copper at the Σ7 (0001) twist grain boundary in hexagonal close-packed ruthenium, 1 solute atom per 1.33 nm² by RPBE (remark: the same calculation in r2SCAN missed its lab check) => min E_seg vs. substitutional solute in bulk Ru (E_seg < 0: segregation favored) -0.55 eV